Computed values

gas-phase reactant complex of MoO₂F₂ + (CH₃)₂NNH₂ -> MoO₂(CH₃N(CH₃)NH)F + HF (protolysis), multiplicity: singlet
functional: ωB97X-D3(BJ)
Mo-F distance (bond that the reaction breaks): 1.91 Å
Mo-F Mayer bond order (bond that the reaction breaks): 0.68
H-N distance (bond that the reaction breaks): 1.02 Å
H-N Mayer bond order (bond that the reaction breaks): 0.97
Mo-N distance (bond that the reaction forms): 2.30 Å
Mo-N Mayer bond order (bond that the reaction forms): 0.44

gas-phase MoF₆ + GeH₄ ligand-exchange product complex before dissociation into MoHF₅ and GeH₃F, multiplicity: singlet
functional: ωB97X-D3(BJ)
Mo-F distance (bond that the reaction breaks): 2.32 Å
Mo-F Mayer bond order (bond that the reaction breaks): 0.26
Ge-H distance (bond that the reaction breaks): 3.91 Å
Ge-H Mayer bond order (bond that the reaction breaks): 0.00
Mo-H distance (bond that the reaction forms): 1.64 Å
Mo-H Mayer bond order (bond that the reaction forms): 0.93